Computed values

Calculations on the reaction Ru(EtCp)(NC4H4) → C11H12NRu* + H* (by C-H scission, on the surface's metal atoms; Ru(EtCp)(NC4H4) = (ethylcyclopentadienyl)(pyrrolyl)ruthenium) at a full inhibitor layer of bis(dimethylamino)dimethylsilane (bound by SiMe2(NMe2)2 → SiC4H12N* + C2H6N*; 1.1 per nm²), less one molecule per cell, on clean TiN (100) facet (1.78 nm² cell, gas at 10 Pa) with transition-state theory on rev-vdW-DF2//r2SCAN+rVV10 (remark: not checked against measurements; with estimated vibrations) yield an Arrhenius activation energy at 250 °C, relative to the adsorbed state of 1.82 eV, a log10 k<sub>fwd</sub> (k<sub>fwd</sub> in s⁻¹, adsorbed reactant) at 250 °C of -4.5 and a log10 of the reaction probability per surface collision at 250 °C of -0.1.
Calculations on the reaction O-[C10H23Si]* + HfCl4 → O-HfCl3* + [C10H23Si]Cl at a full inhibitor layer of (dimethylamino)dimethyl(octyl)silane (bound by SiMe2(nOct)(NMe2) + H* → SiC10H23* + C2H7N; 2.8 per nm²), less one molecule per cell, on amorphous SiO<sub>2</sub> with 4.1 OH/nm² (1.45 nm² cell, gas at 10 Pa) with transition-state theory on optB88-vdW//r2SCAN+rVV10 (remark: not checked against measurements; an unconfirmed saddle; one patch of a glass that a learned potential made; the reference layer relaxed to a lower form; the separated products may be too high; the slab has a lower form; with estimated vibrations) yield a log10 of the net rate per site in s⁻¹ at 150 °C, ignoring competing reactions of -14.3, a log10 of the net rate per site in s⁻¹ at 250 °C, ignoring competing reactions of -11.6 and a log10 of the net rate per site in s⁻¹ at 350 °C, ignoring competing reactions of -9.8.
With r2SCAN+rVV10, we obtain for tetraisopropoxohafnium adsorbed on a full inhibitor layer of (dimethylamino)trimethylsilane (bound by SiMe3(NMe2) + H* → SiC3H9* + C2H7N; 2.5 per nm²), less one molecule per cell, on amorphous HfO<sub>2</sub> with 6.7 OH/nm² (1.19 nm² cell) (remark: one patch of a glass that a learned potential made) a shortest Hf–H distance between the molecule and an inhibitor (Hf in the molecule, H in the inhibitor) of 3.04 Å, a h(Hf) of the precursor above the uppermost heavy atom of the unperturbed layer of -0.2 Å and a net QTAIM (Bader) charge of the adsorbed species of 0.00 e.
With transition-state theory on optB88-vdW//r2SCAN+rVV10, we obtain for the reaction Mo(CO)6 → Mo(CO)6* (between the inhibitors) at a full inhibitor layer of iodoethane (bound by EtI → C2H5* + I*; 2.6 per nm²), less one molecule per cell, on bare Mo(110) (1.54 nm² cell, gas at 10 Pa) (remark: not checked against measurements; from a constrained structure, not a true saddle; the inhibitors move aside, over an unknown barrier; the top is only an upper limit; the top may be a constrained point on the way into the layer; with estimated vibrations) a log k<sub>b</sub> (base 10, backward reaction, s⁻¹) at 250 °C of -10.6 and a log10 of the reaction probability per surface collision at 250 °C of 0.0.
Calculations on the reaction HfCl4 → HfCl4* (between the inhibitors) at a full inhibitor layer of butyltrihydroxysilane (bound by Si(nBu)(OH)3 → SiC4H11O3* + ½ H2; 5.1 per nm²), less one molecule per cell, on pristine Ru(0001) (1.57 nm² cell, gas at 10 Pa) with transition-state theory on rev-vdW-DF2//r2SCAN+rVV10 (remark: not checked against measurements; from a constrained structure, not a true saddle; the reference layer relaxed to a lower form; the top may be a constrained point on the way into the layer; with estimated vibrations) yield a log10 of the net rate per site in s⁻¹ at 150 °C, ignoring competing reactions of -8.2, a log10 of the net rate per site in s⁻¹ at 250 °C, ignoring competing reactions of -6.7 and a log10 of the net rate per site in s⁻¹ at 350 °C, ignoring competing reactions of -5.7.
Calculations on the reaction MoO2Br2 → MoO2Br* + Br* on disordered RuO<sub>2</sub>/Ru(0001) with 3.8 OH nm⁻², a stand-in for ruthenium's native oxide (1.57 nm² cell) with optB88-vdW//r2SCAN+rVV10 (remark: r2SCAN+rVV10 missed its lab check on barriers; its electronic state is in doubt; one patch of a glass that a learned potential made; the saddle may be that of another motion) yield an E<sub>TS</sub> relative to the separated reactants of -0.93 eV.
Calculations on the reaction Mo(CO)6 → Mo(CO)6* (between the inhibitors) at a full inhibitor layer of (dimethylamino)dimethyl(octyl)silane (bound by SiMe2(nOct)(NMe2) → SiC11H26N* + CH3*; 1.3 per nm²) on pristine W(110) (1.48 nm² cell, gas at 10 Pa) with transition-state theory on r2SCAN+rVV10 (remark: not checked against measurements; from a constrained structure, not a true saddle; the inhibitors move aside, over an unknown barrier; the top may be a constrained point on the way into the layer; with estimated vibrations) yield an Arrhenius activation energy at 250 °C, relative to the adsorbed state of 0.57 eV, a log10 of the pre-exponential factor for the reaction from the adsorbed state in s⁻¹ at 250 °C of 12.1, a log10 k<sub>fwd</sub> (k<sub>fwd</sub> in s⁻¹, adsorbed reactant) at 250 °C of 6.6, a log k<sub>b</sub> (base 10, backward reaction, s⁻¹) at 250 °C of -21.6 and a log10 of the reaction probability per surface collision at 250 °C of -4.5.
With ωB97M-V//r2SCAN+rVV10, we obtain for MoOCl4 adsorbed on hydroxylated (0001) face of hexagonal La<sub>2</sub>O<sub>3</sub> at an areal OH density of 10.0 nm⁻² (1.20 nm² cell) (remark: not checked against measurements; includes a surface proton's move; the adsorbed molecule has a nearly broken bond; the slab has a lower form; the surface has many forms, and lower ones may exist) an adsorption energy for molecular (undissociated) adsorption, negative if favorable of -3.51 eV.
With r2SCAN+rVV10, we obtain for H2 adsorbed on amorphous WO3 with 4.1 OH per nm² (a model of tungsten's native oxide), carrying the product of O-H* + Ru(acac)2(CO)2 → O-Ru(acac)(CO)2* + Hacac (1.46 nm² cell) (remark: one patch of a glass that a learned potential made; the precursor's own reaction is doubtful) a change in the surface-normal dipole moment per cell on adsorption, positive if its positive end is on the vacuum side of 0.01 e Å, a vibrational zero-point term in the adsorption energy of 0.08 eV and a harmonic ΔS of adsorption at 250 °C and 1 bar of -87 J/(mol K).
With r2SCAN+rVV10, we obtain for bis(2,4-dimethylpentadienyl)ruthenium adsorbed on a full inhibitor layer of aniline (bound by aniline → C6H6N* + ½ H2; 5.4 per nm²) on pristine Cu(111) (1.48 nm² cell) a shortest C–H distance between the molecule and an inhibitor (C in the molecule, H in the inhibitor) of 2.77 Å, a h(Ru) of the precursor above the uppermost heavy atom of the unperturbed layer of 4.6 Å and a net QTAIM (Bader) charge of the adsorbed species of 0.01 e.
With transition-state theory on optB88-vdW//r2SCAN+rVV10, we obtain for the reaction MoCl5 → MoCl4* + Cl* at a full inhibitor layer of phenylphosphonic acid (bound by PhPO3H2 + OH* → PC6H6O3* + H2O; 3.6 per nm²) on amorphous Al<sub>2</sub>O<sub>3</sub> with 7.2 OH/nm² (1.11 nm² cell, gas at 10 Pa) (remark: not checked against measurements; a higher saddle may lie on the way; an unconfirmed saddle; one patch of a glass that a learned potential made; the product can fall back, so it assumes a further step that takes 1 s; the slab has a lower form; with estimated vibrations) a log10 of the net rate per site in s⁻¹ at 250 °C, ignoring competing reactions of -23.1, a log10 of the net rate per site in s⁻¹ at 400 °C, ignoring competing reactions of -21.0 and a log10 of the net rate per site in s⁻¹ at 550 °C, ignoring competing reactions of -19.7.
With rev-vdW-DF2//r2SCAN+rVV10, we obtain for the reaction MoO2Cl2 → MoO2Cl* + Cl* at a full inhibitor layer of aniline (bound by aniline → C6H6N* + ½ H2; 3.4 per nm²), less one molecule per cell, on W-terminated WC(0001), bare (0.88 nm² cell) (remark: not checked against measurements; the layer has a lower form) an E(adsorbed products) − E(separated reactants) of -4.78 eV.
With r2SCAN+rVV10, we obtain for the reaction [C2H4S2]H* + Ru(EtCp)2 → [C2H4S2]Ru(EtCp)* + EtCpH (Ru(EtCp)2 = bis(ethylcyclopentadienyl)ruthenium) at a full inhibitor layer of 1,2-ethanedithiol (bound by ethanedithiol + NH2* → C2H5S2* + NH3; 3.4 per nm²), less one molecule per cell, on non-crystalline Si<sub>3</sub>N<sub>4</sub> with 4.3 surface NH<sub>2</sub> and 4.3 surface NH per square nanometer (1.16 nm² cell) (remark: one patch of a glass that a learned potential made; the reference layer relaxed to a lower form; the slab has a lower form) a transition-state Bader charge of the reacting S atom of -0.28 e, a transition-state Bader charge of the reacting H atom of 0.19 e, a transition-state Bader charge of the reacting Ru atom of 0.68 e and a transition-state Bader charge of the reacting C atom of -0.15 e.
With r2SCAN+rVV10, we obtain for the reaction Ru(EtCp)2 → C14H17Ru* + H* (by C-H scission; Ru(EtCp)2 = bis(ethylcyclopentadienyl)ruthenium) at a full inhibitor layer of butanal (bound by butanal → C4H7O* + ½ H2; 6.1 per nm²), less one molecule per cell, on bare Co(0001) (1.47 nm² cell) (remark: not checked against measurements; the reference layer relaxed to a lower form) an activation barrier from the adsorbed state of 1.51 eV.